trigonal TiSnPtSe6 (space group No. 149), ultrathin sheet, 2 layers / vdW-DF3-opt2 / ionization energy: 5.86 eV
tetragonal In2GaAl3Sb6 (space group No. 115), Al_i⁰ center, 24-atom cell / r²SCAN (remark: doubtful) / net spin moment of the cell: 0.197 μB / largest spin moment on one atom: 0.043 μB
Mg2Sc2Pd3Pt9 (space group I4/mmm) / MACE-MPA-0 (machine-learned potential) / transverse speed of sound in a polycrystal: 2.166 km/s / elastic Debye temperature: 286.8 K
cubic Fe4RhPt (space group No. 216) / r²SCAN+rVV10 / density of states within about 0.4 eV of the Fermi level: 0.576 states/eV per atom / spin polarisation near the Fermi level: -51.53 % / largest spin moment on one atom: 2.927 μB
trigonal Ta3Nb2C2N3 (space group No. 156), v_N⁰ center (next to 6 Ta), 40-atom cell / PBEsol / density of states within about 0.4 eV of the Fermi level: 0.427 states/eV per atom
tetragonal SiSn(001) (space group No. 95), 8.9 Å film, hydrogen-capped / vdW-DF-cx / calculated band gap: 1.34 eV
tetragonal UCuSb2 (space group No. 129) / LDA / density of states within about 0.2 eV of the Fermi level: 2.186 states/eV per atom / spin polarisation near the Fermi level: 83.22 % / largest spin moment on one atom: 2.084 μB
Ir2Pd3 (space group R-3m), (10-11) surface, 7.1 Å film / HSE06 / work function: 5.08 eV
21R-SiC, N_C center (site 3 of 7), 14.3% N / rVV10 / calculated widest gap near the Fermi level: 1.290 eV / calculated gap between filled and empty levels: 0.000 eV; vs observed: undoped SiC (21R, R3m): band gap = 2.86 eV (4.2 K, indirect, exciton gap (exciton binding energy not added))
monoclinic Ir2O2F3(001) (space group No. 15), 10.8 Å film / r²SCAN / density of states within about 0.2 eV of the Fermi level: 0.427 states/eV per atom
monoclinic Co6SiGe3 (space group No. 8) / PBEsol / density of states within about 0.4 eV of the Fermi level: 0.628 states/eV per atom / energy of mixing from Co3Si2 and Co3Ge2 in the P-3m1 structure: 7.425 meV/atom
tetragonal MoCu (space group No. 123) / LDA / volume: 13.1 Å³/atom
tetragonal Ti2MoPd (space group No. 123), vanadium incorporated on the Mo sublattice, 1 in 8 / PBEsol / substitution energy: 0.33 eV
orthorhombic Hf2TaMoSi2 (space group No. 26), Nb_Ta center, 1 in 4 / r²SCAN / lattice constant a: 3.532 Å / lattice constant b: 8.308 Å / lattice constant c: 6.938 Å / mean distance from the doped site to its 6 nearest neighbours: 2.662 Å / change in volume per atom: 0.107 %
orthorhombic ScIn3Cr2O12 (space group No. 38) / GW (G0W0@r²SCAN) / median energy of the optical transitions: 7.635 eV
Hf3Ti3CoSb2 (space group P-62m) / r²SCAN+rVV10 / formation energy: -0.47 eV/atom
monoclinic MgCu2SiS2TeSe (space group No. 8) / MACE-MPA-0 (machine-learned potential) / formation energy: -0.53 eV/atom
trigonal TaNb2VN4 (space group No. 156) / PBEsol+DMFT / largest lasting moment of a d shell in the paramagnet: 0.071 μB / largest instantaneous moment of a d shell: 1.688 μB
stannite-type Cu2ZnSnS4, Hf_Sn center, 1 in 4 / HSE06 / lattice constant a: 5.449 Å / lattice constant c: 10.89 Å / mean distance from the doped site to its 4 nearest neighbours: 2.407 Å / change in volume per atom: 0.094 %
tetragonal In2SnSe(110) (space group No. 122), 4.5 Å film / r²SCAN / calculated band gap: 1.34 eV
orthorhombic Cd3SSeTe (space group No. 44) / Stillinger-Weber (force field) / volume: 28.6 Å³/atom
RbCu2I3 (space group Pnma), (100) surface, 13.9 Å film / HSE12s / electron affinity: 1.89 eV
tetragonal Ta3Au2(001) (space group No. 139), 22.8 Å film / HSE06 / work function: 4.94 eV
cubic HfVF6 (space group No. 225), Cl_F center, 16.7% Cl / GW (G0W0@r²SCAN) / calculated widest gap near the Fermi level: 4.882 eV / calculated gap between filled and empty levels: 4.882 eV